First-principles data

## titanium interstitial in methylated silica glass (SiCOH) with two methyls per three silicon atoms, charge +2, mean over cells' lowest sites
r2SCAN results
remark: this method missed its lab check; the glass is a bond-switching model
NN distance around Ti: 2.18 Å